[DFT-PBEsol] Ca3Zn3BiP2H3 (R3, no. 146): average volume per atom = 16.9 Å³ per atom
[DFT-HSE06] MgCdO2 (I-42d, no. 122): calculated smallest direct gap = 2.662 eV
[PBEsol+DMFT] Mo2GaC (P-6m2, no. 187): max. long-lived d moment (PM state) = 0.126 μB, highest instantaneous on-site magnetic moment of the d electrons = 1.752 μB, quasiparticle mass enhancement = 1.129
[Stillinger-Weber (force field)] 10H-ZnS, -1.6% (0001) biaxial strain: strain energy = 3.944 meV atom⁻¹, average in-plane normal stress (+ tensile, − compressive) = -2.236 GPa
[DFT-PBEsol] Cs2Ca2SbBi (P4mm, no. 99): conduction-band effective mass = 0.19 m₀
[GFN1-xTB (tight binding)] TiO2(B), uniaxially strained by +1% along [001]: calculated energy gap = 2.09 eV; vs measured: TiO2 (TiO2 (B), C2/m): band gap 3.0 eV (n-type)
[DFT-HSE06] ScHf3Ti2 (Amm2, no. 38): polycrystalline longitudinal sound velocity = 4.595 km/s, aggregate shear-wave velocity V_S = 2.692 km/s, Debye temperature from elastic constants = 321.5 K
[DFT (LDA)] CsRbAg2Te2 (P-3m1, no. 164) (remark: doubtful: it includes the strain energy of another functional's geometry): formation energy from the elements = -0.59 eV per atom
[DFT-r2SCAN] SrCaMgS3 (C2/c): average volume per atom = 22.8 Å³ per atom
[DFT-HSE06] Pb2BiInS5 (Cmc2_1, no. 36) (remark: without LO-TO splitting): ω_max(Γ) = 349 1/cm
[r²SCAN+SOC] TiZr2Ru (I4/mmm, no. 139): formation energy from the elements = -0.33 eV per atom
[PET-MAD-S 1.6 (machine-learned potential)] Ca4Cl5F3 (Pm, no. 6): formation energy from the elements = -3.24 eV per atom